Simulation summary

With PBEsol, we obtain for ScCuGa (space group Pnma, #62) a density of states within about 0.4 eV of the Fermi level of 0.586 states/eV per atom.
With mTASK, we obtain for Hg2Mg3Se3Te2 (space group Cm, #8) an onset of strong absorption (10 per μm) of 2.599 eV, a reflectance at 589 nm of 20.43 %, a refractive index at 589 nm of 2.631, an extinction coefficient at 589 nm of 0.201, a refractive index at 193 nm of 2.519 and an extinction coefficient at 193 nm of 0.405.
With rev-vdW-DF2, we obtain for Sb substituting for Se in a sheet of WMoS3Se (1 in 6) (remark: doubtful) a work function of 5.46 eV.
With EAM (force field), we obtain for CoNi4Cu (space group P4/mmm, #123) a lowest optical phonon at the zone centre (negative if imaginary) of 105.8 cm⁻¹.
Calculations on a neutral barium antisite on the lanthanum site (Ba_La) in Ba3LaAg4 (space group P4/mmm, #123) (32-atom cell, from the pure elements) with vdW-DF-cx (remark: doubtful: it includes the strain energy of another functional's geometry) yield a formation energy of -0.13 eV.
Calculations on Cu3VSSe3 (space group R3m, #160) with PBEsol yield an electron effective mass of 1.50 m_e.
With PBEsol, we obtain for InAl3N2As2 (space group P3m1) a lattice constant a of 3.644 Å, a lattice constant c of 12.13 Å, a density of 4.446 g/cm³, a mean distance to the nearest neighbour of 2.162 Å and a shortest distance between two atoms of 1.879 Å.
With PBEsol, we obtain for nickel incorporated on the cobalt sublattice (Ni_Co) in Ba2CoSi2O7 (space group P-421m, #113) (1 in 4) a net spin moment of the cell of 11 μB and a largest spin moment on one atom of 2.487 μB.
With PBEsol, we obtain for lanthanum incorporated on the plutonium sublattice (La_Pu) in plutonium trichloride (space group P63/m, #176) (1 in 6) a substitution energy of -1.62 eV.
Calculations on platinum incorporated on the palladium sublattice (Pt_Pd) in Sc4Ru3Pd (space group P4/mmm, #123) (1 in 4) with HISS yield a density of states within about 0.4 eV of the Fermi level of 0.383 states/eV per atom.
With BEEF-vdW, we obtain for a (100) film of TiRhSi (about 12 Å thick) a work function of 3.69 eV.
With rSCAN, we obtain for V2NbGa2 (space group P4/mbm, #127) (remark: doubtful: it includes the strain energy of another functional's geometry) a formation energy of -0.25 eV/atom.